Calculated properties

When W replacing Hf (W_Hf) in monoclinic hafnia (P2₁/c) (charge -2, spin 1, about C1 symmetry, nucleus: O with 2 Hf at 2.00 to 2.09 Å and 1 W at 2.03 Å, 2.03 Å from the atom with the most spin) is calculated with r2SCAN on HSE06 geometries (remark: this charge is never the stable one; in a test radical the isotropic part was over 25% off the all-electron value), the Fermi contact hyperfine coupling a_iso of ¹⁷O is -1.67 MHz and the anisotropic ¹⁷O hyperfine coupling constant b (A∥ = a + 2b) is 2.12 MHz.

When the reaction [C4H9S]* + Ru(chd)(CO)3 → [C4H9S]Ru(chd)(CO)2* + CO (Ru(chd)(CO)3 = tricarbonyl(1,3-cyclohexadiene)ruthenium) at a full inhibitor layer of butanethiol (bound by BuSH → C4H9S* + ½ H2; 5.7 per nm²), less one molecule per cell, on pristine Ru(0001) (in-plane cell area 1.57 nm², pressure of the gas 10 Pa) is calculated with transition-state theory on r2SCAN+rVV10 (remark: not checked against measurements; from a constrained structure, not a true saddle; the final products' energy is unknown; the top may be a constrained point on the way into the layer; with estimated vibrations), the log10 of the net rate per site in s⁻¹ at 150 °C, ignoring competing reactions is -37.6, the log10 of the net rate per site in s⁻¹ at 250 °C, ignoring competing reactions is -30.8 and the log10 of the net rate per site in s⁻¹ at 350 °C, ignoring competing reactions is -26.2.

When CH₂NCH₂CH₂N(ads) → CHNCH₂CH₂N(ads) + H(ads) on NiAl(110) with mixed Al/Ni termination is calculated with harmonic transition-state theory on r2SCAN+rVV10//rev-vdW-DF2 (remark: the same calculation in rev-vdW-DF2 missed its lab check on barriers), the log₁₀ of the forward rate constant k_f (s⁻¹) at 200 °C is 6.1, the log₁₀ of the forward rate constant k_f (s⁻¹) at 300 °C is 7.4, the log₁₀ of the forward rate constant k_f (s⁻¹) at 400 °C is 8.4 and the log10 of the backward rate constant in site⁻¹ s⁻¹ at 300 °C and unit coverages is 5.0.

We ran HSE06 ΔSCF on r2SCAN+rVV10 geometries on a surface O atom (bonded to H and 5 Mg; donating 2 H bonds to O; 0.2 Å above the adsorbate-free surface's top heavy atom) beside reacted acetylacetone (enol) (split into C5H7O2 (on Mg) and H (on O)) on pristine MgO (100) facet (adsorbed at a surface density of 0.71 × 10¹⁴ per cm²) (remark: other products may be lower) and found that its oxygen 1s ionisation energy referred to the adsorbate-free surface's vacuum level after calibration against a single measured line is 536.10 eV and its O 1s CLS relative to the substrate component is 2.40 eV.

When an O atom (bonded to 3 In and 1 Zn; 3.09 Å from the defect) at interstitial H (charge +1; as a hydroxyl; nearest metals Ga at 2.3 Å, Ga at 2.4 Å, Ga at 2.6 Å, Zn at 2.7 Å and In at 2.7 Å) in a-In–Ga–Zn–O with cation ratio In:Ga:Zn = 2:2:1 is calculated with DFT (r2SCAN) (remark: such values missed their lab check; a learned potential made the glass), the C_Q(¹⁷O) is 1.43 MHz and the quadrupolar asymmetry is 0.53.

We ran r2SCAN-D4//ωB97X-D3(BJ) on the gas-phase dissociative electron attachment e⁻ + Si2H5(NiPr2) → SiH3SiHN(CH(CH3)2)2⁻ + H (parent molecule: (diisopropylamino)disilane) (remark: not checked against measurements) and found that its thermodynamic threshold energy at 0 K is 2.09 eV.

We ran DFT (r2SCAN) on an O atom (bonded to 1 In, 1 Ga and 1 Zn; 2.88 Å from the defect) at interstitial H (charge +1; as a hydroxyl; nearest metals In at 2.5 Å, In at 2.7 Å, In at 2.7 Å, Ga at 2.7 Å and Ga at 2.8 Å) in amorphous InGaZnO4 (remark: not checked against measurements; a learned potential made the glass; without the cell's charged background, about 0.2 eV higher per unit of positive charge; with the core hole its sign may differ) and found that its initial-state O 1s core-level binding energy shift relative to the O average in the defect-free film is -0.16 eV and its initial-state contribution to the O 1s binding energy shift, referenced to the same atom with no defect present is 0.05 eV.

We ran rev-vdW-DF2 on the loss of one O atom from adsorbed CH₃C(O)CHCCH to the Mo(321) surface, leaving CH₃CCHCCH* and O* (remark: this method missed its lab check) and found that its barrier height from the adsorbed reactant to the transition state is 0.25 eV.

When the reaction [CH3O3S]* + MoO2Cl2 → Cl* + [CH3O3S]MoO2Cl at a full inhibitor layer of methanesulfonic acid (bound by MeSO3H + OH* → CH3SO3* + H2O; 3.4 per nm²), less one molecule per cell, on non-crystalline SiO₂ with 4.1 surface OH groups per square nanometer (1.45 nm² supercell) is calculated with ωB97M-V//r2SCAN+rVV10 (remark: not checked against measurements; one patch of a glass that a learned potential made; the slab has a lower form), the transition-state energy relative to the separated reactants is 0.70 eV, the ΔE‡ (from the adsorbed state) is 1.44 eV, the reaction energy before product desorption, relative to the separated reactants is -0.53 eV and the overall reaction energy, separated reactants to separated products is 0.45 eV.

We ran ωB97M-V/C-PCM//B3LYP-D4 on the aqueous cleavage of the Si-C bond of Si(OH)3-CH2SiH3 (a cluster model of SiC or SiCO) by acid hydrolysis with H3O⁺ (1 further explicit water, etchant at 1 mol/L, dissociative path) (remark: this method missed its lab check; with so few waters the separated reactants lie too high, so the etchant seems too reactive) and found that its ΔG of the reactant complex vs. separated reactants (25 °C) is 16.3 kJ mol⁻¹, its Gibbs energy at 25 °C of the hydrogen-transfer transition state TS1 with respect to the infinitely separated reactants is 143.1 kJ mol⁻¹, its G_rel of the first intermediate (uncleaved bond) at 25 °C, referenced to the free reactants is 109.7 kJ mol⁻¹, its Gibbs free energy of the second intermediate (bond cleaved, nothing in its place) relative to the separated reactants at 25 °C is 88.0 kJ mol⁻¹ and its ΔG(separated reactants → product complex) at 25 °C is -30.5 kJ mol⁻¹.

We ran DFT (PBEsol) on O_N in an amorphous-HfO₂ stack between TiN(111) electrodes carrying 5.2×10¹⁴ additional O per cm² (at a depth of 1.1 Å into the electrode from interface 1, bonded to 6 Ti, 8.6×10¹³ cm⁻²) (remark: one site in one model) and found that its Bader charge of the O atom is -1.43 e.

We ran PBE0-D3(BJ)//ωB97X-D3(BJ) on the gas-phase dissociative ionization e⁻ + ZrI2 → ZrI⁺ + I + 2 e⁻ (remark: not checked against measurements) and found that its thermodynamic threshold energy at 0 K is 10.34 eV.

When the reaction AlBr* → Al* + Br* on W(110) is calculated with harmonic transition-state theory on rev-vdW-DF2 (remark: this method missed its lab check on barriers; an earlier saddle may be higher), the log₁₀ of the forward rate constant k_f (s⁻¹) at 200 °C is 10.1, the log₁₀ of the forward rate constant k_f (s⁻¹) at 300 °C is 10.4, the log₁₀ of the forward rate constant k_f (s⁻¹) at 400 °C is 10.7, the log10 of the backward rate constant in site⁻¹ s⁻¹ at 300 °C and unit coverages is 7.8 and the log10 of the fraction of gas-phase collisions with the surface that lead to reaction at 300 °C is 0.0.

When gaseous RhHCl (name: chlorohydridorhodium) is calculated with r2SCAN-D4//ωB97X-D3(BJ) (remark: not checked against measurements), the ionisation energy (vertical) is 9.15 eV, the adiabatic IE with rearrangement upon ionization is 8.33 eV, the EA_vert is 1.63 eV and the adiabatic electron affinity E_ea is 2.15 eV.

We ran a collision-limit estimate on PBE0-D3(BJ) with Lindemann falloff on the gas-phase reaction Zr(CH3O)(MeCp)2(CH3) → Zr(CH3O)(MeCp)2 + CH3 (remark: not checked against measurements) and found that its log10 of the upper-bound first-order rate constant (s⁻¹) at 300 °C under 100 Pa of N₂ is -2.6.

When C replacing Al (C_Al) in sapphire (aluminum oxide) (charge +2, spin 1/2, about C1 symmetry, nucleus: Al with 6 O at 1.85 to 1.97 Å, 3.36 Å from the atom with the most spin) is calculated with DD-PBE0 on HSE06 geometries, the ²⁷Al C_Q is 2.01 MHz and the ∫(ρ↑ − ρ↓) dV over the atom's Voronoi cell is -0.001 electrons.